Computed values

compound	space group	method	field gradient Vzz (Ca) [×10²¹ V/m²]	field gradient's asymmetry (Ca)	quadrupole coupling size (Ca) [MHz]	highest NQR line (Ca) [MHz]	field gradient Vzz (Ga) [×10²¹ V/m²]	field gradient's asymmetry (Ga)
CaPtGaSn	C2/m	DFT-r2SCAN	-2.57	0.97	2.54	0.489	5.02	0.44